Computed values

Sn4Cd2S3Te3 (space group P3m1) by r²SCAN → theoretical density 6.075 g/cm^3, mean nearest-neighbour distance 2.959 Å, a 4.257 Å, c-axis lattice parameter 20.53 Å, mean bond length between the Cd site and its 6 nearest neighbours 2.928 Å
Al₂W₃ (space group R-3m, rhombohedral) by r²SCAN → theoretical density 13.08 g/cm^3, mean nearest-neighbour distance 2.657 Å, a 4.453 Å, c-axis lattice parameter 13.43 Å, mean bond length between the Al site and its 8 nearest neighbours 2.714 Å
BaCaSbH (space group P6₃mc, hexagonal) by r²SCAN → theoretical density 3.785 g/cm^3, mean nearest-neighbour distance 2.644 Å, a 5.107 Å, c-axis lattice parameter 11.66 Å, mean bond length between the Sb site and its 3 nearest neighbours 3.066 Å
Pb2MnMoO6 (space group I4/m) by PBEsol → theoretical density 8.912 g/cm^3, mean nearest-neighbour distance 2.077 Å, a 5.382 Å, c-axis lattice parameter 8.508 Å, mean bond length between the Pb site and its 12 nearest neighbours 2.808 Å
FeSi2 (space group I4/mmm) by r²SCAN → theoretical density 5.181 g/cm^3, mean nearest-neighbour distance 2.406 Å, a 3.149 Å, c-axis lattice parameter 7.242 Å, shortest distance between iron and a neighbouring atom 2.422 Å [measured: FeSi2 (Cmce): density 4.93 g/cm³ (298 K, pycnometric)]
PdAgSn (space group P4/nmm, tetragonal) by PBEsol → theoretical density 10.11 g/cm^3, mean nearest-neighbour distance 2.716 Å, a 3.940 Å, c-axis lattice parameter 7.045 Å, mean bond length between the Ag site and its 12 nearest neighbours 2.889 Å
B2 IrAl, ε_[110] = +2%, uniaxial by r²SCAN → theoretical density 13.43 g/cm^3, mean nearest-neighbour distance 2.580 Å, smallest first-neighbour distance of iridium 2.580 Å, maximum distance from Ir to its first-shell neighbors 2.623 Å, strain averaged over the two transverse directions -0.503 % [measured: unstrained IrAl (Pm-3m): density 13.709 g/cm³ (X-ray)]
CsUAuTe₃ (space group Cmcm, orthorhombic) by PBEsol → theoretical density 7.761 g/cm^3, mean nearest-neighbour distance 2.953 Å, a 4.319 Å, lattice constant b 16.91 Å, c-axis lattice parameter 11.14 Å, average first-shell bond length around the Te site 2.917 Å
La₂Cu₂AlInGa₄ (space group Pmm2, orthorhombic) by r²SCAN → theoretical density 6.894 g/cm^3, mean nearest-neighbour distance 2.605 Å, a 4.297 Å, lattice constant b 4.315 Å, c-axis lattice parameter 10.73 Å, mean bond length between the Cu site and its 5 nearest neighbours 2.487 Å
LiMnN (space group Pmn2₁, orthorhombic) by PBEsol → theoretical density 4.445 g/cm^3, mean nearest-neighbour distance 1.882 Å, a 2.762 Å, lattice constant b 4.705 Å, c-axis lattice parameter 4.363 Å, mean bond length between the Mn site and its 3 nearest neighbours 1.835 Å
BaFeSbO₆ (space group P312, trigonal), AFM stacking of FM (10-11) layers by r²SCAN → theoretical density 5.180 g/cm^3, mean nearest-neighbour distance 1.969 Å
Ru₇Co (space group Fm-3m, cubic), biaxial ε_∥ = +1.6%, (001) plane by r²SCAN → theoretical density 11.87 g/cm^3, mean nearest-neighbour distance 2.654 Å, smallest first-neighbour distance of ruthenium 2.654 Å, maximum distance from Ru to its first-shell neighbors 2.693 Å, lattice strain Δd/d_0 of the (001) planes -1.363 %
CuAlO₂ (copper aluminum dioxide) (space group C2, monoclinic) by PBEsol → theoretical density 4.665 g/cm^3, mean nearest-neighbour distance 1.836 Å, a 6.386 Å, lattice constant b 8.545 Å, c-axis lattice parameter 4.364 Å, β (conventional cell) 132.9 degrees [measured: CuAlO2 (delafossite, R-3m): density 5.06 g/cm³]
KLiMnO₂ (space group C2/m, monoclinic), AFM stacking of FM (010) layers by PBEsol → theoretical density 3.326 g/cm^3, mean nearest-neighbour distance 2.153 Å
Tl₂Te₅ (space group C2/m, monoclinic) by r²SCAN → theoretical density 6.833 g/cm^3, mean nearest-neighbour distance 3.039 Å, a 11.29 Å, lattice constant b 8.908 Å, c-axis lattice parameter 5.624 Å, β (conventional cell) 115.8 degrees
Y₃As₄ (space group I-43d, cubic) by PBEsol → theoretical density 6.130 g/cm^3, mean nearest-neighbour distance 2.917 Å, a 8.498 Å, mean bond length between the Y site and its 8 nearest neighbours 2.941 Å